DFT results

InAsSe3 (Cmc21) / r2SCAN+rVV10 / exfoliation energy per unit area: 17.5 meV/Å^2 / energy of exfoliation: 44 meV atom⁻¹ / interlayer binding energy for an energetically more favourable stacking: 18.5 meV/Å^2 / single-layer ionization energy (IE): 5.71 eV
In4HgP4S (#160), Ni at the In position, 3a position with (x, y, z) = (0, 0, 0.4) / r2SCAN+rVV10 with HSE06 band edges / 0–0 transition energy for electron capture starting from charge state 0: 0.60 eV / dFC (electron capture, initial charge state 0): 0.23 eV / mean phonon energy of the q → q − 1 electron-capture transition with q = 0: 29 meV / lower-bound estimate of the Huang–Rhys parameter S for electron trapping in charge state 0: 7.9 / classical nonradiative multiphonon (NMP) barrier for electron capture in charge state 0: 0.15 eV / luminescence band maximum for radiative capture of an electron by the defect with charge 0: 0.37 eV
Zn2Si2AsP3 (C2), C on P's site, site 2b at 0 0.74 0.5 / HSE / transition level ε(1-/0) measured from the VBM: 0.04 eV / transition level ε(1-/0) measured down from the CBM: 1.86 eV
Sr3O(CO4) (I4/mcm), Sr vacancy, site 8h at 0.18 0.68 0, in the growth that favours it most / r2SCAN with HSE06 band edges (remark: further charges may be stable) / energy of defect formation with the Fermi level at the gap centre: -1.67 eV
Zn2Sn2As3N (C2), Tb on Zn's site, in equilibrium with the phases into which the crystal would decompose / r2SCAN with HSE06 band edges / defect formation energy of the +1 charge state for EF at the valence band edge: 1.58 eV / defect formation energy of the 0 charge state for EF at the valence band edge: 1.85 eV
Li8Ta2O9 (P-1), W on Ta's site, site 2i at 0.24 0.13 0.64 / HSE / transition level ε(0/1+) measured from the VBM: 4.01 eV / transition level ε(0/1+) measured down from the CBM: 1.55 eV / transition level ε(1-/0) measured from the VBM: 4.89 eV / transition level ε(1-/0) measured down from the CBM: 0.68 eV / transition level ε(2-/1-) measured from the VBM: 5.12 eV / transition level ε(2-/1-) measured down from the CBM: 0.45 eV
calcite-type InBO3 (R-3c), interstitial O, in the growth that favours it most / r2SCAN with HSE06 band edges / energy of defect formation with the Fermi level at the gap centre: 3.92 eV
ordered Sb2Se1.5S1.5 (010) (#26), outermost layer S, subsurface Sb, S, Se and Sb, from the bulk band edges / HSE / conduction band minimum below the vacuum level: 4.88 eV
zinc tetraphosphide (ZnP4) (#92), interstitial H, at the chemical potential limit most favorable to the defect / r2SCAN with HSE06 band edges / energy of defect formation with the Fermi level at the gap centre: 1.29 eV
Cu8SiSe6 (Pmn21), Cu on Si's site, in the growth that favours it most / r2SCAN with HSE06 band edges (remark: further charges may be stable; By its imaginary polar vibration the perfect crystal would distort at 0 K, and these numbers are for the undistorted form) / defect formation energy of the -2 charge state for EF at the valence band edge: 1.84 eV / defect formation energy of the -3 charge state for EF at the valence band edge: 3.05 eV
Ta2CrO6 (110) (#136), outermost layer 3 O, subsurface Cr2Ta4O6 / r²SCAN / Δz of surface O (positive away from the slab center): -0.03 Å
GeSiSe3 (C2/m), Al on Si's site / r2SCAN+rVV10 with HSE06 band edges (remark: further charges may be stable) / N_unpaired (q = 0): 1 / N_unpaired (q = -1): 0.00